First-principles data

formula & theory & remark & reaction energy (each species adsorbed separately) [eV] \\
\hline
the reaction CH3C(C)CHC(CH)CH3* → CH3C(CH)CHC(C)CH2* + H* on Ru(10-15) & rev-vdW-DF2 & not checked against measurements & -0.34 \\
the reaction Mo(N(CH3)2)* → Mo(CH3NCH2)* + H* on Mo(110) & rev-vdW-DF2 & this method puts whole depositions too far uphill & -0.77 \\